1. gallium monophosphide (GaP), O–vacancy defect pair (O_{P}–V_{Ga}), charge -2, C3v symmetry, local vibrational mode: the 2nd highest of 2, in a phonon gap: PBEsol at r2SCAN's lattice (remark: its lab check passed, but had no case like this; the cell may be too small) harmonic mode frequency ω (64-site supercell, Brillouin zone sampled at one point) 273 cm⁻¹
2. aluminium nitride (AlN), Ca–H defect pair (Ca_{Al}–H_{i}), charge 0, Cs symmetry, local vibrational mode: the 2nd highest of 3, a bend or wag of H across its bond to N: HSE06 at r2SCAN's lattice harm. freq. 1058 cm⁻¹
3. hydroxylated α-Al2O3(0001) with a bridging OH density of 15.3 nm⁻², band of the symmetric Al-C stretch of CH3 bonded to Al (3 modes per cell) at the reacting site after the step O-SiMe3* + Al2Me6 → O-Al2Me5* + SiMe4 (earlier: SiMe3(NMe2) binds at O-H and loses NMe2 as HNMe2), cell area 1.4 nm²: rev-vdW-DF2 (remark: such values missed their lab check in r2SCAN+rVV10; the product may have lower forms; less sure, as it couples to atoms that were held) ω_harm (intensity-weighted mean) 505 cm⁻¹
4. alpha-cristobalite SiO2 (101) surface carrying 4.9 × 10¹⁴ single silanols/cm², band of the C-H stretch of CH3 bonded to N (2 modes per cell) at the reacting site after the step O-HfCl3* + Me2NNH2 → O-HfCl2(NHNMe2)* + HCl (earlier: HfCl4 binds at O-H and loses Cl as HCl), cell area 1.6 nm²: PBEsol (remark: such values missed their lab check in r2SCAN+rVV10; the product may have lower forms) ω_harm (intensity-weighted mean) 3019 cm⁻¹
5. clean Rh(111), band of the rock of CH2 bonded to C and Rh (one mode per cell) at the reacting site after the step ZnEt2 → ZnEt* + Et*, cell area 1.0 nm²: rev-vdW-DF2 (remark: such values missed their lab check in r2SCAN+rVV10; the product may have lower forms) harm. freq. 591 cm⁻¹
6. Si(100)-(2×1) surface made up of H–Si–Si–OH dimers with all OH groups on one side of the row, band of the bend of SiH bonded to three Si (2 modes per cell) at the reacting site before the step O-H* + O-HfCl3* → (O)2HfCl2* + HCl (earlier: HfCl4 binds at O-H and loses Cl as HCl), cell area 1.2 nm²: r2SCAN+rVV10 ω_harm (intensity-weighted mean) 612 cm⁻¹, harmonic frequency ω of the deuterated analog (D for H) 456 cm⁻¹
7. zinc-blende CdTe [F-43m], Cl on Te's site next to Na on Cd's site, charge 0, C3v symmetry, local vibrational mode: the highest of 2, shared by the defect's Cl and Na: RPBE at r2SCAN's lattice (remark: the cell may be too small) harmonic mode frequency ω (64-site supercell, Brillouin zone sampled at one point) 229 cm⁻¹
8. rhombohedral lanthanum aluminium oxide [R-3c], N–Si defect pair (N_{O}–Si_{Al}), charge +4, C1 symmetry, local vibrational mode: the 5th highest of 5 found about its light atoms: r²SCAN (remark: its lab check passed, but had no case like this) harm. freq. 867 cm⁻¹, wavenumber ν̃ in the harmonic approximation (Si-30 replacing Si-28 on the defect's Si site) 865 cm⁻¹, harmonic vibrational frequency with the defect's ¹⁴N replaced by ¹⁵N 854 cm⁻¹